{"compound": "Ag2HgSnTeSe3", "space_group": "Cm, No. 8", "method": "optB86b-vdW", "formation energy [eV per atom]": -0.1}
{"compound": "CsAg2Cl3", "space_group": "Immm, No. 71", "method": "r2SCAN+rVV10", "density [g/cm³]": 4.58, "energy above competing phases [meV/atom]": 7, "cohesive energy [eV/atom]": 3.07}